Simulation summary

| formula | space group | system | method | remark | result |
|---|---|---|---|---|---|
| Ba3Mo2O7 | I4/mmm | - | r2SCANh | - | formation energy -2.69 eV/atom |
| NiInCr4Se8 | F-43m | - | Boltzmann equation in r2SCAN | - | share of the lattice thermal conductivity that is tunnelling between modes at 300 K by the Boltzmann equation in r2SCAN 2.24 %; mean width of the phonons, as a share of their frequency, at 300 K by the Boltzmann equation in r2SCAN 0.64 % |
| AlV3O9 | C2/c | - | HSE06 | - | lattice thermal conductivity in its best direction at 300 K by the Boltzmann equation in HSE06 1.99 W/(m K) |
| cuspidine-type Gd4Ga2O9 | - | - | harmonic phonons (r2SCAN, with PBEsol's Born charges) | - | lowest optical phonon at Γ (negative if imaginary) by r2SCAN 59 cm⁻¹; highest phonon at Γ without the LO shift by r2SCAN 794 cm⁻¹; lowest phonon among the waves that double the cell (negative if imaginary) by r2SCAN 41 cm⁻¹; most imaginary phonon (negative, or 0 if there is none) by r2SCAN 0 cm⁻¹; top of the phonon spectrum by r2SCAN 799 cm⁻¹; mean phonon frequency by r2SCAN 318 cm⁻¹ |
| MgZn2BeO4 | I-42m | - | HSE06 | - | lattice thermal conductivity in its best direction at 300 K by the Boltzmann equation in HSE06 31.28 W/(m K) |
| Ra5Nb4O15 | P-3m1 | - | Boltzmann equation in r2SCAN | - | share of the lattice thermal conductivity that is tunnelling between modes at 300 K by the Boltzmann equation in r2SCAN 37.55 %; ratio of the best direction's lattice thermal conductivity to the worst's at 300 K by the Boltzmann equation in r2SCAN 1.39; lattice thermal conductivity in r2SCAN at 300 K in the worst direction 1.17 W/(m K); mean width of the phonons, as a share of their frequency, at 300 K by the Boltzmann equation in r2SCAN 5.88 %; mean lattice thermal conductivity at 300 K by the Boltzmann equation in r2SCAN 1.48 W/(m K) |
| Sr2ScTaO6 | P21/c | temperature: 300, mass of: Ta, mass: 92.9 | Boltzmann equation in r2SCAN, with Ta's mass set to 92.9 | - | share of the lattice thermal conductivity that is tunnelling between modes at 300 K by the Boltzmann equation in r2SCAN, with one element's mass changed 19.00 %; share of the heat-carrying phonons' scattering that is by four-phonon collisions at 300 K by the Boltzmann equation in r2SCAN, with one element's mass changed 12.0 %; free path beyond which half of the heat is carried at 300 K by the Boltzmann equation in r2SCAN, with one element's mass changed 16.3 nm; lattice thermal conductivity along a at 300 K by the Boltzmann equation in r2SCAN, with one element's mass changed 3.16 W/(m K); lattice thermal conductivity along b at 300 K by the Boltzmann equation in r2SCAN, with one element's mass changed 3.50 W/(m K); lattice thermal conductivity along c at 300 K by the Boltzmann equation in r2SCAN, with one element's mass changed 3.29 W/(m K) |
| CaNiSi2O6 | C2/c | - | Boltzmann equation in the hybrid HSE06 | without scattering by spins | ratio of the best direction's lattice thermal conductivity to the worst's at 300 K by the Boltzmann equation in HSE06 1.83; lattice thermal conductivity in HSE06 at 300 K in the worst direction 5.36 W/(m K); mean lattice thermal conductivity at 300 K by the Boltzmann equation in HSE06 7.03 W/(m K) |